DFT results

## ordered AlSb<sub>0.75</sub>As<sub>0.25</sub> (P-43m), F<sub>i</sub> center, an ordered alloy
r²SCAN+rVV10 results
distance from the F atom to its nearest neighbour, Al (charge +1): 1.74 Å